Calculated properties

r²SCAN with a full core hole run on a-InGaZnO4 cooled at a rate of 3 × 10¹² K/s, O atom (neighbours Ga at 1.90 Å (which has 4 O), Zn at 1.95 Å (4 O), In at 2.18 Å (5 O), In at 2.36 Å (6 O); 2.63 Å from the defect) at an O vacancy (charge 0; the missing O was bonded to 1 In, 1 Ga and 2 Zn; nearest metals Ga at 1.5 Å, Zn at 1.5 Å, In at 2.2 Å, Zn at 2.5 Å and Zn at 3.6 Å) (remark: such values missed their lab check; a learned potential made the glass) finished: ΔE_onset (O K-edge XAS, relative to the same atom without the defect) = -0.33 eV, centre-of-gravity shift of the O K-edge absorption spectrum with respect to the same atom in the defect-free cell = -0.18 eV